Q: What does DFT (r2SCAN) give for InWO2 (indium tungsten oxide) (C2/m)?
A: The avg. spin mag. moment per W (own + induced) is 2.19 μB.

Q: What does r2SCAN+U give for La2ZnMoO6 (lanthanum zinc molybdenum oxide) (P-1)?
A: The avg. spin mag. moment per Mo (own + induced) is 2 μB.

Q: What does r2SCAN+rVV10 give for C12H8Br2MnN4 (Pnnm)?
A: The avg. spin mag. moment per Mn (own + induced) is 5 μB.

Q: What does DFT (r2SCAN) give for Ra4Nb3VO12 (Im-3m)?
A: The avg. spin mag. moment per V (own + induced) is 2 μB.

Task: estimate the r2SCAN+U result for iron(III) tantalate (FeTaO4) (Cmmm).
Answer: avg. spin mag. moment per Fe (own + induced) 5 μB

Task: estimate the r2SCAN+U result for LaV(PO4)2 (C2/m).
Answer: avg. spin mag. moment per V (own + induced) 2 μB

Q: What does DFT (r2SCAN) give for VCoP2 (Pmc21) (remark: With all its spins parallel, the crystal lies 3.1 meV per spin above this order in r2SCAN, which is far less than in the model. So its spins don't follow the model, and none of these values can be relied on)?
A: The avg. spin mag. moment per V (own + induced) is 0.29 μB.

Task: estimate the r2SCAN+U result for Pb2NiWO6 (Fm-3m).
Answer: avg. spin mag. moment per Ni (own + induced) 2 μB

Q: What does DFT (r2SCAN) give for the Ba-Ni-Rh compound Ba8Ni2Rh (C2/m)?
A: The avg. spin mag. moment per Ni (own + induced) is 0.24 μB.

Q: What does r2SCAN+U give for Sr4MnTi3O12 (Im-3m)?
A: The avg. spin mag. moment per Mn (own + induced) is 3 μB.

Task: estimate the DFT (r2SCAN) result for AgPd3O6 (silver palladium oxide) (Cmmm).
Answer: avg. spin mag. moment per Ag (own + induced) 0.77 μB

Q: What does DFT (r2SCAN) give for A-site-ordered perovskite SmCu3Fe4O12?
A: The avg. spin mag. moment per Fe (own + induced) is 4.65 μB.

Q: What does r2SCAN+U give for Na2SrCoO4 (sodium strontium cobalt oxide) (I-4)?
A: The avg. spin mag. moment per Co (own + induced) is 3 μB.

Task: estimate the r2SCAN+U+rVV10 result for CsK2MnCl5 (cesium potassium manganese chloride) (I4/mcm).
Answer: avg. spin mag. moment per Mn (own + induced) 5 μB

Q: What does r2SCAN+rVV10 give for LaGdH2Cl4 (P-6m2)?
A: The avg. spin mag. moment per Gd (own + induced) is 7 μB.

Q: What does DFT (r2SCAN) give for PrCu3Fe4O12 (Im-3)?
A: The avg. spin mag. moment per Fe (own + induced) is 4.67 μB.

Q: What does r2SCAN+U give for Ca2MnHfO6 (calcium manganese hafnium oxide) (P21/c)?
A: The avg. spin mag. moment per Mn (own + induced) is 3 μB.

Q: What does r2SCAN+U give for Mn2SnF6 (manganese tin fluoride) (C2/m)?
A: The avg. spin mag. moment per Mn (own + induced) is 5 μB.

Task: estimate the r2SCAN+U result for Rb2MnO3 (Cmcm).
Answer: avg. spin mag. moment per Mn (own + induced) 3 μB

Q: What does r2SCAN+U give for CoTiF6 (R-3)?
A: The avg. spin mag. moment per Co (own + induced) is 3 μB.

Q: What does DFT (r2SCAN) give for the Sc-Nb-Al compound Sc6NbAl3 (P21/m)?
A: The avg. spin mag. moment per Nb (own + induced) is 3.27 μB.

Task: estimate the DFT (r2SCAN) result for Ca2AgZnF8 (calcium silver zinc fluoride) (P-1).
Answer: avg. spin mag. moment per Ag (own + induced) 1 μB

Task: estimate the DFT (r2SCAN) result for Sc2Ir2O7 (Fd-3m).
Answer: avg. spin mag. moment per Ir (own + induced) 0.99 μB

Task: estimate the DFT (r2SCAN) result for La2MnRhSi4 (lanthanum manganese rhodium silicide) (Amm2).
Answer: avg. spin mag. moment per Mn (own + induced) 3.64 μB